DFT results

[rev-vdW-DF2] In6P2As3Sb in P3m1, +1% biaxial strain in the (0001) plane: DOS within ~0.4 eV of E_F = 0.469 states/eV per atom
[r²SCAN] VTa3Ti4C8 in C2/m, +2.4% uniaxial strain along [001], other dimensions held (remark: doubtful: the average over energy may be far from the value at the Fermi level itself, and can even change the other way): DOS within ~0.4 eV of E_F = 0.340 states/eV per atom
[GGA-PBEsol] Al6Au4Rb in P-6m2, on the lattice of RbAu4In6: DOS within ~0.4 eV of E_F = 0.349 states/eV per atom
[r²SCAN] TaVO5 in Cmmm, on the lattice of TaNbO5: DOS within ~0.4 eV of E_F = 0.144 states/eV per atom
[r²SCAN] Ni5CoIr2Si8 in Pm: DOS within ~0.4 eV of E_F = 0.289 states/eV per atom
[PBE+D3(BJ)] Mo2WTaSe8 in P-6m2: DOS within ~0.4 eV of E_F = 0.203 states/eV per atom
[LDA] TiMo2N3 in P2/m: DOS within ~0.4 eV of E_F = 0.650 states/eV per atom
[TPSS] WTiCN in P3: DOS within ~0.4 eV of E_F = 0.353 states/eV per atom